Calculated properties

Crystal & Case & Functional & Remark & Reaction energy ΔE of passivation by atom exchange with H₂ molecules, for a Fermi level in the middle of the Si₀.₇₅Ge₀.₂₅ band gap (ΔE < 0 if exothermic) [eV] \\
\hline
B on Si's site with added H near the interface of pseudomorphic Si0.75Ge0.25 on Si(001) & depth in Si₀.₇₅Ge₀.₂₅ = 3.4 Å, relative to interface 1 & DFT (r2SCAN) & one site in one model; not checked against measurements & 0.74 \\